At the DFT (r2SCAN) level, B2Fe2N3Y3 [I4/mmm, no. 139] shows an energy of formation of -1.3 eV/atom.
According to DFT (r2SCAN), S3TiV [P21/m, no. 11] has a resistivity times mean free path along worst axis of 263 ×10⁻¹⁶ Ω m².
At the DFT (r2SCAN) level, Ca2PdCu4As3 [P-4m2] shows a field gradient Vzz (Ca) of 0.66 ×10²¹ V/m², a field gradient's asymmetry (Ca) of 0.55, a quadrupole coupling size (Ca) of 0.652 MHz and a highest NQR line (Ca) of 0.135 MHz.
According to DFT (r2SCAN), Ru3Si7Y [R-3c, no. 167] has a unscreened plasma energy of free electrons of 2.16 eV, a lowest plasmon of 19.81 eV, a sunlight absorbed by an opaque piece of 52 %, a daylight through a 10 nm film of 27 %, a width of hyperbolic range of 0.00 eV and a mean interband ε2 from 800 to 2500 nm of 30.
According to DFT (r2SCAN), P2Pd2Pt5 [P-1, no. 2] has a resistivity times mean free path along worst axis of 15.9 ×10⁻¹⁶ Ω m².
At the DFT (r2SCAN) level, BaCaLa2Co [P4/mmm] shows a quadrupole coupling size (Ca) of 5.49 MHz, a highest NQR line (Ca) of 1.18 MHz, a field gradient Vzz (La) of 3.52 ×10²¹ V/m², a field gradient's asymmetry (La) of 0.46, a quadrupole coupling size (La) of 17.5 MHz and a highest NQR line (La) of 3.67 MHz.
According to DFT (r2SCAN), COZr2 [R-3m, no. 166] has a mean Bader basin volume (Zr) of 12.2 Å³, a mean Bader basin volume (C) of 13.8 Å³ and a mean Bader basin volume (O) of 12.5 Å³.
According to DFT (r2SCAN), Sc3Rh4Cu [R-3m] has a width of hyperbolic range of 0.00 eV and a mean interband ε2 from 800 to 2500 nm of 38.
According to DFT (r2SCAN), AsBeCaH [R-3m, no. 166] has a mean Bader charge (Ca) of 1.46 e, a mean Bader charge (Be) of 1.57 e, a mean Bader charge (As) of -2.18 e and a mean Bader charge (H) of -0.85 e.
According to DFT (r2SCAN), HfInO6Ru [P42nm, no. 102] has a quadrupole coupling size (Hf) of 915 MHz, a highest NQR line (Hf) of 194 MHz, a field gradient Vzz (Ru) of -2.27 ×10²¹ V/m², a field gradient's asymmetry (Ru) of 0.99, a quadrupole coupling size (Ru) of 25.2 MHz and a highest NQR line (Ru) of 6.69 MHz.
According to DFT (r2SCAN), Al2Ba3Mg7 [R-3m, no. 166] has a mean Bader charge (Ba) of 0.98 e, a mean Bader charge (Mg) of 0.29 e and a mean Bader charge (Al) of -2.48 e.
According to r2SCAN+U shifted to the HSE06 gap, NiO6Si2Sr [C2/c, no. 15] has an onset of direct absorption at 1 per μm of 5.91 eV, a theoretical onset above band gap of 0.13 eV, an onset of direct absorption at 10 per μm of 7.01 eV, a direct absorption at 589 nm of 0.00 per μm and an efficiency of an ideal solar cell 0.5 μm thick by direct absorption of 0.0 %.